crystal & space group & system & theory & remark & result \\
\hline
Ca2AsCl & P3m1 & - & PBE+D3 & - & compression modulus 36 GPa \\
Si2GeSn & R3m & - & DFT-r2SCAN & - & volume 24 Å3/atom \\
Zn3Al2Ge3N8 & Pm & -1.6% uniaxial strain along [100] & DFT-PBEsol & - & D(E) averaged from about 0.4 eV below to about 0.4 eV above EF 0.142 states/eV per atom; E(ε) − E(0) 1.701 meV per atom; uniaxial normal stress (compression negative) -2.584 GPa \\
SnGeSi4N8 & Pm & +1.5% uniaxial strain along [001] & SevenNet-0 (machine-learned potential) & - & E(ε) − E(0) 1.584 meV per atom; uniaxial normal stress (compression negative) 2.956 GPa \\
WV3S4Te4 & P3m1 & - & rVV10 & - & D(E) averaged from about 0.4 eV below to about 0.4 eV above EF 0.547 states/eV per atom; spin polarization around the Fermi energy -24.86 %; largest local magnetic moment (spin contribution) 0.809 μ_B \\
hexagonal close-packed Si & - & - & DFT (LDA) & - & D(E) averaged from about 0.4 eV below to about 0.4 eV above EF 0.400 states/eV per atom; structural energy difference relative to the Pm-3m form 149.7 meV per atom \\
Al2AsSb & R3m & +1.6% biaxial strain in the (10-10) plane & DFT-PBE & without LO-TO splitting & ω_max(Γ) 334 cm^-1 \\
WMo & Cmmm & -2% biaxial strain in the (001) plane & MACE-MPA-0 (machine-learned potential) & - & E(ε) − E(0) 22.67 meV per atom; mean in-plane stress (negative in compression) -12.00 GPa \\
LaScHf2O7 & C2 & -0.8% uniaxial strain along [010] & DFT-PBEsol & - & a-axis length 6.917 angstrom; unit cell dimension b 9.073 angstrom; lattice constant c 5.447 angstrom; D_calc 6.392 g/cc; mean nearest-neighbour distance 2.006 angstrom; min. O–1NN distance 1.951 angstrom \\
Mg4CdPdAs4 & Pm & - & DFT-PBEsol & without LO-TO splitting & ω_max(Γ) 290 cm^-1 \\
CdAuP3 & C2/m & -2% biaxial strain in the (010) plane & SevenNet-0 (machine-learned potential) & - & E(ε) − E(0) 3.177 meV per atom; mean in-plane stress (negative in compression) -1.282 GPa \\
Ni2Ag3Cu11 & P3m1 & - & vdW-DF & doubtful: it includes the strain energy of another functional's geometry & E_form 0.2 eV/atom \\